Simulation summary

r²SCAN+rVV10+SOC run on Pb₂Sn₂SeTe₃ (100) (C2/m), 14.5 Å thick film finished: IP = 4.95 eV